Simulation summary

Compound	Space group	Theory	Average Sr Bader charge [e]	Average Ag Bader charge [e]	Average In Bader charge [e]
Sr3Ag2In3 intermetallic	Cmcm, no. 63	r2SCAN meta-GGA	1.33	-0.90	-0.73